DFT results

## AuPt₂Ru in R3̄m, rhombohedral, (112̄0)-oriented surface, 6.9 Å film
DFT-PBEsol results
specific surface energy: 2.23 J/m2